{"formula": "trigonal Ti2Ir3Ru3", "sg": "P-3m1, #164", "xc": "DFT-r2SCAN", "DOS near EF (about ±0.4 eV) [states/eV per atom]": 0.955, "modulus of rigidity (Hill average) [GPa]": 110.2, "Young's modulus E in the Hill approximation [GPa]": 292.0, "elastic stiffness constant C11 [GPa]": 442.5, "elastic stiffness constant C12 [GPa]": 226.8, "elastic stiffness constant C13 [GPa]": 182.2}
{"formula": "orthorhombic PdCo2PtGe2", "sg": "Amm2, #38", "case": "at p = 3 GPa", "xc": "DFT-HSE06", "DOS near EF (about ±0.4 eV) [states/eV per atom]": 0.271, "max. atomic spin moment ms [μ_B]": 1.774}
{"formula": "cubic ordered InSnSb0.25As0.75", "sg": "P-43m, #215", "xc": "DFT-r2SCAN", "remark": "doubtful", "DOS near EF (about ±0.4 eV) [states/eV per atom]": 0.333}
{"formula": "Rh2O3(II)-type Fe2O3", "sg": "Pbcn", "xc": "DFT-PBEsol", "DOS near EF (about ±0.4 eV) [states/eV per atom]": 0.798, "spin polarization P close to the Fermi level [%]": -81.98, "max. atomic spin moment ms [μ_B]": 0.945, "measured": "Fe2O3 (hematite, R-3c): ordered moment 4.9 μB (for Fe, bulk)"}
{"formula": "GeS2", "sg": "Pa-3", "xc": "rev-vdW-DF2", "DOS near EF (about ±0.4 eV) [states/eV per atom]": 0.451, "ΔE relative to P3121 [meV per atom]": 256.6}
{"formula": "monoclinic CrCu5", "sg": "C2/m, #12", "xc": "DFT-PBEsol", "DOS near EF (about ±0.4 eV) [states/eV per atom]": 0.494, "max. atomic spin moment ms [μ_B]": 2.862}
{"formula": "tetragonal V2GaS4", "sg": "I41/amd, #141", "xc": "DFT-PBEsol", "DOS near EF (about ±0.4 eV) [states/eV per atom]": 0.612, "modulus of rigidity (Hill average) [GPa]": 26.90, "Young's modulus E in the Hill approximation [GPa]": 73.79, "max. atomic spin moment ms [μ_B]": 1.798, "isotropic Poisson ratio (VRH)": 0.371, "polycrystalline longitudinal sound velocity [km/s]": 5.687}
{"formula": "hexagonal niobium ditelluride (NbTe2)", "sg": "P-6m2, #187", "case": "-1% [1-100] uniaxial strain", "xc": "HISS", "DOS near EF (about ±0.4 eV) [states/eV per atom]": 0.642}
{"formula": "La6YSe8", "sg": "Fm-3m", "xc": "PBEsol+U", "DOS near EF (about ±0.4 eV) [states/eV per atom]": 0.495}
{"formula": "orthorhombic Al3Ga4N4P3", "sg": "Imm2, #44", "xc": "DFT-PBEsol", "DOS near EF (about ±0.4 eV) [states/eV per atom]": 0.081}
{"formula": "monoclinic In2SnS", "sg": "Cm, #8", "xc": "DFT-PBEsol", "DOS near EF (about ±0.4 eV) [states/eV per atom]": 0.355, "energy relative to the I-42d ordering [meV per atom]": 88.93}
{"formula": "hexagonal Hf4SiC3", "sg": "P63/mmc, #194", "xc": "DFT-r2SCAN", "remark": "doubtful", "DOS near EF (about ±0.4 eV) [states/eV per atom]": 0.189}
{"formula": "BaTa4C6", "sg": "P4/mmm", "case": "on the lattice of BaTa4O6", "xc": "DFT-HSE06", "DOS near EF (about ±0.4 eV) [states/eV per atom]": 0.365}
{"formula": "trigonal HfAlNbN3", "sg": "P-3m1, #164", "case": "P-3m1-type order, 0% pairs of dissimilar atoms", "xc": "DFT-HSE06", "DOS near EF (about ±0.4 eV) [states/eV per atom]": 0.230}
{"formula": "312 MAX phase Hf3SnC2", "case": "keeping the Hf3GaC2 lattice", "xc": "BEEF-vdW", "DOS near EF (about ±0.4 eV) [states/eV per atom]": 0.243}
{"formula": "monoclinic Si2SbTe2Se", "sg": "Pm, #6", "case": "keeping the Ge2SbTe2Se lattice", "xc": "r²SCAN+rVV10", "DOS near EF (about ±0.4 eV) [states/eV per atom]": 0.219}
{"formula": "hexagonal lanthanum (La)", "sg": "P63/m, #176", "xc": "DFT (LDA)", "DOS near EF (about ±0.4 eV) [states/eV per atom]": 1.692}
{"formula": "trigonal Pb3Nb2HfO9", "sg": "P-3m1, #164", "xc": "WC", "DOS near EF (about ±0.4 eV) [states/eV per atom]": 0.345}
{"formula": "trigonal Nb3Co8Zn", "sg": "P3m1, #156", "xc": "DFT-PBEsol", "DOS near EF (about ±0.4 eV) [states/eV per atom]": 1.266, "spin polarization P close to the Fermi level [%]": -7.87, "max. atomic spin moment ms [μ_B]": 0.529}
{"formula": "Zr3NbSb2As2", "sg": "P-6m2", "xc": "DFT-HSE06", "DOS near EF (about ±0.4 eV) [states/eV per atom]": 0.339}
{"formula": "Ta3WTi2C6", "sg": "P-3m1", "case": "-1% uniaxial strain along [11-20]", "xc": "DFT-r2SCAN", "DOS near EF (about ±0.4 eV) [states/eV per atom]": 0.314, "total energy per atom referenced to zero strain [meV per atom]": 1.683, "σ (uniaxial, tension positive) [GPa]": -5.246}
{"formula": "V4Pd5Pt3", "sg": "C2", "case": "+4.5% biaxial strain in the (001) plane", "xc": "DFT-r2SCAN", "DOS near EF (about ±0.4 eV) [states/eV per atom]": 0.819, "⟨σ∥⟩ (tension positive) [GPa]": 8.759}
{"formula": "Y5Nb2O12", "sg": "C2/m", "case": "-1% biaxial strain in the (001) plane", "xc": "DFT-PBEsol", "DOS near EF (about ±0.4 eV) [states/eV per atom]": 0.072, "total energy per atom referenced to zero strain [meV per atom]": 2.705, "⟨σ∥⟩ (tension positive) [GPa]": -3.092}
{"formula": "trigonal W5VN6", "sg": "P3m1, #156", "xc": "DFT-r2SCAN", "DOS near EF (about ±0.4 eV) [states/eV per atom]": 0.674}
{"formula": "triclinic C14H14N4Se6", "sg": "P-1, #2", "xc": "PBEsol+D3(BJ)", "DOS near EF (about ±0.4 eV) [states/eV per atom]": 0.135}
{"formula": "monoclinic Sr2CaMgCu4As4", "sg": "C2/m, #12", "case": "keeping the Sr2CaMgCu4P4 lattice", "xc": "DFT-r2SCAN", "DOS near EF (about ±0.4 eV) [states/eV per atom]": 0.119}
{"formula": "orthorhombic AuCu2GaTe4", "sg": "Amm2, #38", "xc": "DFT-r2SCAN", "DOS near EF (about ±0.4 eV) [states/eV per atom]": 0.421}
{"formula": "monoclinic FePtSe4", "sg": "P21/c, #14", "xc": "DFT-PBEsol", "remark": "doubtful", "DOS near EF (about ±0.4 eV) [states/eV per atom]": 0.681, "modulus of rigidity (Hill average) [GPa]": 65.00, "Young's modulus E in the Hill approximation [GPa]": 167.8, "isotropic Poisson ratio (VRH)": 0.291, "polycrystalline longitudinal sound velocity [km/s]": 4.918, "transverse sound velocity vt of the polycrystalline aggregate [km/s]": 2.671}
{"formula": "WSn3Se8", "sg": "P3m1", "xc": "rev-vdW-DF2", "remark": "doubtful: the average over energy may be far from the value at the Fermi level itself, and can even change the other way", "DOS near EF (about ±0.4 eV) [states/eV per atom]": 0.274}
{"formula": "monoclinic ordered MgPt2Al0.5Ga1.5", "sg": "C2/c, #15", "xc": "DFT-r2SCAN", "DOS near EF (about ±0.4 eV) [states/eV per atom]": 0.328, "energy relative to the Fmm2 ordering [meV per atom]": -0.910}
{"formula": "ZrSi6CGe6", "sg": "R3m", "xc": "DFT-r2SCAN", "DOS near EF (about ±0.4 eV) [states/eV per atom]": 0.292}
{"formula": "triclinic MnNi4Au", "sg": "P-1, #2", "xc": "DFT-HSE06", "remark": "not the ground state", "DOS near EF (about ±0.4 eV) [states/eV per atom]": 0.289, "spin polarization P close to the Fermi level [%]": -22.06, "max. atomic spin moment ms [μ_B]": 4.223}